Computed values

Formula & System & Method & Remark & Result \\
\hline
bare Ru(0001) slab & reaction Ru(tmm)(CO)3 → Ru(tmm)(CO)2* + CO* (Ru(tmm)(CO)3 = tricarbonyl(trimethylenemethane)ruthenium) at a full inhibitor layer of ethanethiol (bound by EtSH → C2H5S* + ½ H2; 6.3 per nm²), less one molecule per cell,, 1.57 nm² periodic slab, gas held at 10 Pa & transition-state theory on r2SCAN+rVV10 & not checked against measurements; from a constrained structure, not a true saddle; the inhibitors move aside, over an unknown barrier; the top may be a constrained point on the way into the layer; with estimated vibrations & Arrhenius parameter E$_{a}$ for the rate constant from the adsorbed state at 250 °C 1.72 eV; log10 of the frequency factor for reaction of the adsorbed molecule in s⁻¹ at 250 °C 12.8; log10 k$_{fwd}$ (k$_{fwd}$ in s⁻¹, adsorbed reactant) at 250 °C -3.7; log10 of the forward rate per site in s⁻¹ at 250 °C, ignoring the reverse reaction -13.2 \\
bare W(110) slab & reaction Ru(tmm)(CO)3 → C7H5O3Ru* + H* (by C-H scission; Ru(tmm)(CO)3 = tricarbonyl(trimethylenemethane)ruthenium) at a full inhibitor layer of trimethoxy(propyl)silane (bound by Si(nPr)(OMe)3 → SiC5H13O2* + CH2O* + ½ H2; 2.0 per nm²), 1.48 nm² periodic slab, gas held at 10 Pa & transition-state theory on optB88-vdW//r2SCAN+rVV10 & not checked against measurements; an unconfirmed saddle; the inhibitors move aside, over an unknown barrier; with estimated vibrations & Arrhenius parameter E$_{a}$ for the rate constant from the adsorbed state at 250 °C 1.70 eV; log10 k$_{fwd}$ (k$_{fwd}$ in s⁻¹, adsorbed reactant) at 250 °C -6.1; common logarithm of the rate coefficient for the reverse process (per second) at 250 °C 4.3; base-10 logarithm of the reactive sticking coefficient, 250 °C -16.5 \\
amorphous Si$_{3}$N$_{4}$ with 4.3 NH$_{2}$ and 4.3 NH per 100 Å² of surface & reaction N-H* + MoCl5 → N-MoCl4* + HCl at a full inhibitor layer of butanoic acid (bound by nPrCOOH + NH2* → C4H7O2* + NH3; 4.3 per nm²), 1.16 nm² periodic slab, gas held at 10 Pa & transition-state theory on HSE06-D3(BJ)//r2SCAN+rVV10 & not checked against measurements; from a constrained structure, not a true saddle; its edge-sharing tetrahedra may be unusually reactive; its electronic state is in doubt; one patch of a glass that a learned potential made; the slab has a lower form; with estimated vibrations & Arrhenius parameter E$_{a}$ for the rate constant from the adsorbed state at 400 °C 1.63 eV; log10 k$_{fwd}$ (k$_{fwd}$ in s⁻¹, adsorbed reactant) at 400 °C -1.5 \\
amorphous HfO2 with 6.7 OH per nm² & reaction Hf(NMe2)4 → HfC8H24N4(H)* (in which the surface's O-H bond parts, with what it took from the surface in brackets; Hf(NMe2)4 = tetrakis(dimethylamido)hafnium) at a full inhibitor layer of (diethylamino)trimethylsilane (bound by SiMe3(NEt2) + H* → SiC3H9* + C4H11N; 2.5 per nm²), 1.19 nm² cell, gas at 10 Pa & transition-state theory on optB88-vdW//r2SCAN+rVV10 & not checked against measurements; one patch of a glass that a learned potential made; with estimated vibrations & Arrhenius parameter E$_{a}$ for the rate constant from the adsorbed state at 250 °C 0.31 eV; log10 k$_{fwd}$ (k$_{fwd}$ in s⁻¹, adsorbed reactant) at 250 °C 8.0; log10 of the forward rate per site in s⁻¹ at 250 °C, ignoring the reverse reaction 0.8 \\
model of the native oxide film on cobalt, wurtzite CoO(0001) with bridging OH at a surface density of 5.7 nm⁻² & reaction O-H* + Hf(NEtMe)4 → O-Hf(NEtMe)3* + HNEtMe (Hf(NEtMe)4 = tetrakis(ethylmethylamido)hafnium), 1.40 nm² periodic slab, gas held at 10 Pa & transition-state theory on HSE06-D3(BJ)//r2SCAN+rVV10 & r2SCAN+rVV10 missed its lab check on sticking probabilities; includes a rearrangement of the surface & Arrhenius parameter E$_{a}$ for the rate constant from the adsorbed state at 250 °C 0.08 eV; log10 k$_{fwd}$ (k$_{fwd}$ in s⁻¹, adsorbed reactant) at 250 °C 12.8 \\
bare Mo(110) slab & reaction [C4H9O3P]H* + MoCl5 → [C4H9O3P]MoCl4* + HCl at a full inhibitor layer of butylphosphonic acid (bound by BuPO3H2 → PC4H10O3* + ½ H2; 5.9 per nm²), 1.54 nm² periodic slab, gas held at 10 Pa & transition-state theory on r2SCAN+rVV10 & not checked against measurements; each molecule is taken to wait as the bound ion; from a constrained structure, not a true saddle; the adsorbed precursor is ionized, so this holds only at about one per cell; with estimated vibrations & Arrhenius parameter E$_{a}$ for the rate constant from the adsorbed state at 400 °C 4.91 eV; log10 of the frequency factor for reaction of the adsorbed molecule in s⁻¹ at 400 °C 12.0; log10 k$_{fwd}$ (k$_{fwd}$ in s⁻¹, adsorbed reactant) at 400 °C -24.8 \\
amorphous SiO2 with 4.1 Si-CH3 per nm² & reaction HfCl4 → HfCl3* + Cl* (opening one of the surface's Si-O bonds), 1.45 nm² cell, gas at 10 Pa & transition-state theory on HSE06-D3(BJ)//r2SCAN+rVV10 & r2SCAN+rVV10 missed its lab check on sticking probabilities; an unconfirmed saddle; may include the release of crowding strain; one patch of a glass that a learned potential made; the slab may have a lower form; with estimated vibrations & Arrhenius parameter E$_{a}$ for the rate constant from the adsorbed state at 250 °C 1.98 eV; log10 k$_{fwd}$ (k$_{fwd}$ in s⁻¹, adsorbed reactant) at 250 °C -5.9; common logarithm of the rate coefficient for the reverse process (per second) at 250 °C -10.5; base-10 logarithm of the reactive sticking coefficient, 250 °C -13.5 \\
bare Pt(111) slab & reaction MoCl5 → MoCl4* + Cl* at a full inhibitor layer of acetylacetone (enol) (bound by Hacac → C5H7O2* + ½ H2; 2.4 per nm²), less one molecule per cell,, 1.67 nm² periodic slab, gas held at 10 Pa & transition-state theory on optB88-vdW//r2SCAN+rVV10 & not checked against measurements; its electronic state is in doubt; with estimated vibrations & Arrhenius parameter E$_{a}$ for the rate constant from the adsorbed state at 400 °C 0.34 eV; log10 k$_{fwd}$ (k$_{fwd}$ in s⁻¹, adsorbed reactant) at 400 °C 10.7; log10 of the forward rate per site in s⁻¹ at 400 °C, ignoring the reverse reaction 4.1 \\
amorphous Al2O3 with 7.2 OH per nm² & reaction [C2H5S]* + MoCl5 → Cl* + [C2H5S]MoCl4 at a full inhibitor layer of ethanethiol (bound by EtSH + OH* → C2H5S* + H2O; 4.5 per nm²), 1.11 nm² cell, gas at 10 Pa & transition-state theory on r2SCAN+rVV10 & not checked against measurements; from a constrained structure, not a true saddle; one patch of a glass that a learned potential made; the slab has a lower form; with estimated vibrations & Arrhenius parameter E$_{a}$ for the rate constant from the adsorbed state at 400 °C 0.36 eV; log10 of the frequency factor for reaction of the adsorbed molecule in s⁻¹ at 400 °C 13.2; log10 k$_{fwd}$ (k$_{fwd}$ in s⁻¹, adsorbed reactant) at 400 °C 10.5; common logarithm of the rate coefficient for the reverse process (per second) at 400 °C 10.4; base-10 logarithm of the reactive sticking coefficient, 400 °C -0.8 \\
amorphous TiO2 with 4.1 OH per nm² & reaction O-H* + MoO2Cl2 → O-MoO2Cl* + HCl at a full inhibitor layer of butylphosphonic acid (bound by BuPO3H2 + OH* → PC4H10O3* + H2O; 3.4 per nm²), less one molecule per cell,, 1.46 nm² cell, gas at 10 Pa & transition-state theory on HSE06-D3(BJ)//r2SCAN+rVV10 & not checked against measurements; a lower path may exist; an unconfirmed saddle; one patch of a glass that a learned potential made; the reference layer relaxed to a lower form; with estimated vibrations & Arrhenius parameter E$_{a}$ for the rate constant from the adsorbed state at 400 °C 1.32 eV; log10 k$_{fwd}$ (k$_{fwd}$ in s⁻¹, adsorbed reactant) at 400 °C 3.4; base-10 logarithm of the reactive sticking coefficient, 400 °C -8.6 \\
bare Cu(111) slab & reaction Ru(EtCp)2 → C14H17Ru* + H* (by C-H scission; Ru(EtCp)2 = bis(ethylcyclopentadienyl)ruthenium) at a full inhibitor layer of pivalic acid (bound by tBuCOOH → C5H9O2* + ½ H2; 3.4 per nm²), 1.48 nm² periodic slab, gas held at 10 Pa & transition-state theory on optB88-vdW//r2SCAN+rVV10 & not checked against measurements; an unconfirmed saddle; the inhibitors move aside, over an unknown barrier; with estimated vibrations & Arrhenius parameter E$_{a}$ for the rate constant from the adsorbed state at 250 °C 2.19 eV; log10 k$_{fwd}$ (k$_{fwd}$ in s⁻¹, adsorbed reactant) at 250 °C -7.2; common logarithm of the rate coefficient for the reverse process (per second) at 250 °C 12.1; base-10 logarithm of the reactive sticking coefficient, 250 °C -19.6 \\
bare Co(0001) slab & reaction Ru(tmm)(CO)3 → C7H5O3Ru* + H* (by C-H scission; Ru(tmm)(CO)3 = tricarbonyl(trimethylenemethane)ruthenium) at a full inhibitor layer of ethanol (bound by EtOH → C2H5O* + ½ H2; 5.4 per nm²), less one molecule per cell,, 1.47 nm² periodic slab, gas held at 10 Pa & transition-state theory on r2SCAN+rVV10 & not checked against measurements; from a constrained structure, not a true saddle; the inhibitors move aside, over an unknown barrier; the reference layer relaxed to a lower form; the top may be a constrained point on the way into the layer; with estimated vibrations & Arrhenius parameter E$_{a}$ for the rate constant from the adsorbed state at 250 °C 0.94 eV; log10 of the frequency factor for reaction of the adsorbed molecule in s⁻¹ at 250 °C 11.7; log10 k$_{fwd}$ (k$_{fwd}$ in s⁻¹, adsorbed reactant) at 250 °C 2.7; common logarithm of the rate coefficient for the reverse process (per second) at 250 °C 9.0; base-10 logarithm of the reactive sticking coefficient, 250 °C -11.0 \\
Si(100)-(2×1), with one OH and one H on each dimer, and every OH on the same side of the row & reaction OH* + aniline → NHPh* + H2O, 1.18 nm² cell, gas at 10 Pa & transition-state theory on HSE06-D3(BJ)//r2SCAN+rVV10 & r2SCAN+rVV10 missed its lab check on sticking probabilities; with estimated vibrations & Arrhenius parameter E$_{a}$ for the rate constant from the adsorbed state at 250 °C 1.56 eV; log10 k$_{fwd}$ (k$_{fwd}$ in s⁻¹, adsorbed reactant) at 250 °C -3.0; common logarithm of the rate coefficient for the reverse process (per second) at 250 °C 1.3; base-10 logarithm of the reactive sticking coefficient, 250 °C -13.7 \\